Calculated properties

crystal	symmetry	theory	remark	energy of formation [eV/atom]	lab value
Pt3Zn2Al	Cmmm, No. 65	SOGGA	-	-0.69	-
TaNb5In2	I4/mmm	PET-OMAD-S (machine-learned potential)	-	-0.03	-
LuCuGa	P63/mmc	BEEF-vdW	-	-0.46	-
MgHg3S3Te	Pmn2_1, No. 31	r2SCAN+SOC	-	-0.54	-
Ca2GeO4	Pbam, No. 55	PBEsol	-	-2.56	-
KNaIn2I4	P2/m, No. 10	SCAN	doubtful: it includes the strain energy of another functional's geometry	-1.14	-
Ag2O3	Fdd2, No. 43	HSE06	doubtful: it includes the strain energy of another functional's geometry	0.28	formation enthalpy = 33.9 kJ/mol (298 K)
BeHgCdS3	Imm2, No. 44	SevenNet-0 (machine-learned potential)	-	-0.51	-
FeCo2NiN	P4/mmm, No. 123	HSE06	-	-0.12	-
SrCaIr2Fe2Si4	C222, No. 21	r2SCAN+rVV10	-	-0.60	-
Y2CoPtB	P4/mmm, No. 123	PBEsol	-	-0.46	-
NaBaBO3	C2/m, No. 12	SevenNet-0 (machine-learned potential)	-	-2.56	-
Cu2InAlSeS3	P1	HSE06	-	-0.78	-
Cs2Na2CdP2	R-3m	optB88-vdW	-	-0.44	-
Sc3IrGaAl2Ge2	Amm2	LDA	-	-0.91	-
NbV2Al	I4/mmm	RPA@r2SCAN	-	-0.13	-